DFT results

When C4H7I2NS2 (space group Cc, No. 9) is calculated with vdW-DF3-opt2, the direction-averaged hole mass m_h (harmonic mean) is 3.567 m_e.
We ran WC on double perovskite La2MgGeO6 (remark: doubtful) and found that its direction-averaged hole mass m_h (harmonic mean) is 1.671 m_e.
When AsOF (space group P21, No. 4) is calculated with HSE06+D3(BJ) (remark: doubtful), the direction-averaged hole mass m_h (harmonic mean) is 1.903 m_e.
When Al5In2P3As4 (space group R3m, No. 160) (under 1 GPa) is calculated with EV93, the direction-averaged hole mass m_h (harmonic mean) is 0.317 m_e.
When C9H5N (space group P-1) (+1.5% biaxial strain in the (001) plane, other dimensions held) is calculated with r2SCAN+D3(BJ), the direction-averaged hole mass m_h (harmonic mean) is 2.935 m_e, the energy relative to the unstrained structure is 0.307 meV/atom and the average in-plane normal stress (+ tensile, − compressive) is 0.286 GPa.
When C10H8As3O6V (space group C2, No. 5) is calculated with r2SCAN+D3(BJ) (remark: doubtful), the direction-averaged hole mass m_h (harmonic mean) is 4.302 m_e.
When Sr6TeS4Se (space group C2/m) (at 2 GPa) is calculated with r2SCAN meta-GGA, the direction-averaged hole mass m_h (harmonic mean) is 0.523 m_e.
We ran r2SCAN meta-GGA on TlAuCdS2 (space group P2/c) and found that its direction-averaged hole mass m_h (harmonic mean) is 0.990 m_e, its isotropic shear modulus μ (Hill approximation) is 7.14 GPa, its Hill-averaged Young's modulus is 19.73 GPa, its Poisson's ratio from the Hill-averaged bulk and shear moduli is 0.382 and its longitudinal sound speed in the polycrystalline material is 2.252 km/s.
We ran r2SCAN+D3(BJ) on C14H12O8S4 (space group P-1) (+3.6% uniaxial strain along [100]) (remark: doubtful) and found that its direction-averaged hole mass m_h (harmonic mean) is 2.304 m_e.
When WSSe (space group P-6m2, No. 187) (-1% isotropic strain within the (0001) plane) is calculated with r2SCAN+D3(BJ), the direction-averaged hole mass m_h (harmonic mean) is 0.754 m_e, the energy relative to the unstrained structure is 3.479 meV/atom and the average in-plane normal stress (+ tensile, − compressive) is -2.870 GPa.
When CdPb3S2Se2 (space group R3m, No. 160) (-1.5% isotropic strain within the (11-20) plane) is calculated with r2SCAN+rVV10, the direction-averaged hole mass m_h (harmonic mean) is 0.309 m_e.
When CaSbO3 (space group C2/m, No. 12) is calculated with mTASK (remark: doubtful), the direction-averaged hole mass m_h (harmonic mean) is 0.955 m_e.
We ran rVV10 on C8H26Al2N4 (space group P-1, No. 2) (under 6 GPa) and found that its direction-averaged hole mass m_h (harmonic mean) is 2.905 m_e.
We ran r2SCAN meta-GGA on C2H7N3O2 (space group P-1, No. 2) (biaxially strained by +2.4% in the (010) plane, cell otherwise fixed) (remark: doubtful) and found that its direction-averaged hole mass m_h (harmonic mean) is 4.419 m_e.
We ran rev-vdW-DF2 on W4S3Se5 (space group Pm, No. 6) (+0.8% isotropic strain within the (001) plane) and found that its direction-averaged hole mass m_h (harmonic mean) is 0.774 m_e, its energy relative to the unstrained structure is 1.800 meV/atom and its average in-plane normal stress (+ tensile, − compressive) is 1.925 GPa.
We ran rVV10 on C7H3IN4 (space group P21) (at 1.5 GPa) (remark: doubtful) and found that its direction-averaged hole mass m_h (harmonic mean) is 1.220 m_e.
When MgTlSbBr6 (space group P312, No. 149) is calculated with r2SCAN meta-GGA, the direction-averaged hole mass m_h (harmonic mean) is 1.787 m_e.
We ran DFT (PBEsol) on Sr3GeO (space group Pnma) (+1.5% biaxial strain in the (001) plane, other dimensions held) and found that its direction-averaged hole mass m_h (harmonic mean) is 0.163 m_e, its energy relative to the unstrained structure is 3.615 meV/atom and its average in-plane normal stress (+ tensile, − compressive) is 1.562 GPa.
When SbNi2GaO6 (space group R3, No. 146) is calculated with HSE06 hybrid DFT (remark: doubtful), the direction-averaged hole mass m_h (harmonic mean) is 3.284 m_e.
We ran WC on zinc tin nitride (space group Pna21, No. 33) (at the lattice parameters of ZnGeN2) and found that its direction-averaged hole mass m_h (harmonic mean) is 0.277 m_e.
When BiPbSbTe4 (space group P21/m, No. 11) is calculated with rev-vdW-DF2, the direction-averaged hole mass m_h (harmonic mean) is 0.096 m_e.
We ran MS0 on Li8SnSiO8 (space group Amm2) (remark: doubtful) and found that its direction-averaged hole mass m_h (harmonic mean) is 8.162 m_e.
When GaInCu2Te4 (space group I-42m, No. 121) is calculated with r2SCAN meta-GGA (remark: doubtful: the gap is so narrow that the bands may be inverted), the direction-averaged hole mass m_h (harmonic mean) is 0.131 m_e.
When C4H12P10S8 (space group P-1) (at 2 GPa) is calculated with r2SCAN+rVV10, the direction-averaged hole mass m_h (harmonic mean) is 0.671 m_e.